DFT results

Formula; Symmetry; System; Theory; Remark; Result
LaIn(AsO₄)₂; I-4; -; r2SCAN; -; "rms thermal displacement of La atoms parallel to c at 298 K 0.074 angstrom; square root of the mean-square displacement (MSD) of La along an axis normal to c at 298 K 0.073 angstrom; rms thermal displacement of In atoms parallel to c at 298 K 0.097 angstrom; square root of the mean-square displacement (MSD) of In along an axis normal to c at 298 K 0.082 angstrom; rms thermal displacement of As atoms parallel to c at 298 K 0.088 angstrom; square root of the mean-square displacement (MSD) of As along an axis normal to c at 298 K 0.065 angstrom"
LiCa3OsO6; R-3c; -; r2SCAN; -; net spin moment 0.00 μ_B/atom
λ-manganese(IV) oxide; -; at a temperature of 600 K; r²SCAN+U; -; "cubic anharmonicity of the forces at classical thermal amplitudes as a percentage of the harmonic term 17; 100 × τ_4ph⁻¹/τ_total⁻¹ for heat-carrying modes 5; wave-like tunneling share of κL in percent 3"
gamma-YPS; -; -; r2SCAN; -; "frequency of the strongest IR mode 910 1/cm; infrared intensity IIR of the strongest IR-active phonon 2130 km/mol; IR intensity summed over all modes 9408 km/mol; frequency of the highest polar LO mode 1151 1/cm"
strontium magnesium tin nitride (SrMg₃SnN₄); Cm; -; r2SCAN; -; "Raman shift Δν̃ of the most intense peak 714 1/cm; strongest Raman peak area as % of total spectral area 15; scattering efficiency per unit path length and solid angle of the strongest Raman peak 400 ×10⁻⁹ per cm per sr; Raman scattering efficiency dS/dΩ summed over all modes 2700 ×10⁻⁹ per cm per sr; average electronic dielectric constant 5.68"
Zn(HSeO₃)₂·2H₂O; P2₁/c; electrons; r²SCAN + SOC; -; "peak τ-scaled power factor σS²/τ at 300 K 8.9 ×10¹⁰ W/(m K² s); peak τ-scaled power factor σS²/τ at 600 K 19 ×10¹⁰ W/(m K² s); peak τ-scaled power factor σS²/τ at 900 K 24 ×10¹⁰ W/(m K² s)"
RbCd(CO3)F; P-6c2; -; r2SCAN; signs depend on the cell's orientation; piezoelectric tensor component e22 0.02 C m⁻²
cupric molybdate (CuMoO₄); P-1; -; r2SCAN; -; "energy above the hull (EAH) 28 meV per atom; cohesive energy of the solid 5.10 eV/atom; ρ_calc 5.14 g/cc"
AgH₃C₅O₃S; P-1; holes; r²SCAN + SOC; -; "peak τ-scaled power factor σS²/τ at 300 K 8.6 ×10¹⁰ W/(m K² s); peak τ-scaled power factor σS²/τ at 600 K 12 ×10¹⁰ W/(m K² s); peak τ-scaled power factor σS²/τ at 900 K 12 ×10¹⁰ W/(m K² s)"
Ba5Bi2O2; P4/mmm; holes; HSE06 + SOC; -; "S (300 K, doping 1e+18 cm⁻³) 250 μV K⁻¹; S (300 K, doping 1e+19 cm⁻³) 105 μV K⁻¹; S (300 K, doping 1e+20 cm⁻³) 50 μV K⁻¹"
CaHfSiO₅; C2/c; -; r2SCAN; -; atomisation energy per atom including spin-orbit effects 6.84 eV/atom
double perovskite Sr₂GdSbO₆; -; -; r2SCAN; without LO-TO splitting; highest phonon wavenumber at q = 0 (without LO–TO splitting) 729 1/cm
potassium dioxodithiomolybdate (K₂MoO₂S₂); C2/c; holes; r²SCAN + SOC; -; "S (600 K, doping 1e+18 cm⁻³) 711 μV K⁻¹; S (600 K, doping 1e+19 cm⁻³) 513 μV K⁻¹; S (600 K, doping 1e+20 cm⁻³) 314 μV K⁻¹; S (600 K, doping 1e+21 cm⁻³) 116 μV K⁻¹"
strontium phosphide (Sr₅P₈); C2/m; -; r²SCAN+rVV10; -; "F_vib(50 K) 38 meV per atom; F_vib(100 K) 35 meV per atom; F_vib(200 K) 18 meV per atom; F_vib(298 K) -9 meV per atom; F_vib(600 K) -132 meV per atom; F_vib(1000 K) -355 meV per atom"
SrAl₂Sb₂O₇; R32; -; r2SCAN; without LO-TO splitting; highest phonon wavenumber at q = 0 (without LO–TO splitting) 981 1/cm
BaLaSi₄N₇; P6₃mc; at a temperature of 300 K; r2SCAN; -; "50% thermal conductivity accumulation frequency at 100 nm grain size 76 1/cm; 90% thermal conductivity accumulation frequency at 100 nm grain size 429 1/cm"
K2Sn(NH2)6; R-3; -; HSE06; -; "electronic contribution to the dielectric constant 2.51; index of refraction (n) 1.58; birefringence 0.025; normal-incidence reflectivity from ε∞ 0.051; clamped-ion polarisability 18.5 Å³ per formula unit"
potassium palladium hydride (K₃PdH₅); P4/mbm; holes; r²SCAN + SOC; -; "peak τ-scaled power factor σS²/τ at 300 K 4.4 ×10¹⁰ W/(m K² s); peak τ-scaled power factor σS²/τ at 600 K 8.8 ×10¹⁰ W/(m K² s); peak τ-scaled power factor σS²/τ at 900 K 10 ×10¹⁰ W/(m K² s)"
hexagonal InGaO₃; P6₃/mmc; -; r2SCAN; -; "temperature coefficient of the band gap at 300 K -0.79 meV/K; band gap ZPR -436 meV; Eg(300 K) − Eg(static lattice) -557 meV; temperature-induced bandgap shift from 0 K to 300 K -121 meV; average electronic dielectric constant 4.10"
silver niobium selenide (Ag₃NbSe₄); P-43m; -; r²SCAN+rVV10; without LO-TO splitting; highest phonon wavenumber at q = 0 (without LO–TO splitting) 281 1/cm
barium strontium palladium fluoride (BaSrPdF₆); Aea2; -; r2SCAN; -; "rms displacement of Pd along the a axis at 298 K 0.100 angstrom; rms displacement u_rms of Pd along [010] at T = 298 K 0.100 angstrom; rms thermal displacement of Pd atoms parallel to c at 298 K 0.084 angstrom; rms displacement of F along the a axis at 298 K 0.135 angstrom; rms displacement u_rms of F along [010] at T = 298 K 0.134 angstrom; rms thermal displacement of F atoms parallel to c at 298 K 0.135 angstrom"
magnesium zirconium nitride (MgZr₃N); Pm-3m; -; r2SCAN; -; "ω_max 517 1/cm; average phonon frequency ⟨ω⟩ 238 1/cm; Debye characteristic temperature from the first moment of the phonon spectrum 456 K; largest frequency gap in the phonon band structure 212 1/cm; zero-point energy 44.2 meV per atom; specific heat cv at 298 K 0.350 J/g·K"
A15 Mo₃Ga; -; -; r2SCAN; -; "free-carrier plasma frequency 4.3 eV; ⟨v_F²⟩^(1/2) 0.49 ×10⁶ m/s; D(EF) including both spins 0.45 per eV per atom; electron-phonon coupling strength 0.42; electron-phonon coupling parameter for transport 0.43; phonon energy at which the cumulative transport electron-phonon coupling reaches half its total 23 meV"
Na₂Pd(SeO₄)₂; P-1; -; r2SCAN; -; frequency of the highest polar LO mode 969 1/cm